calcium gallium silicide Ca2Ga3Si (space group Cm, no. 8) / r2SCAN meta-GGA / average DOS within approximately ±0.2 eV of the Fermi level: 0.344 states/eV per atom / direction-averaged Drude plasma frequency: 3.735 eV / product of resistivity and electron mean free path, averaged over directions: 21.10 10⁻¹⁶ Ω m²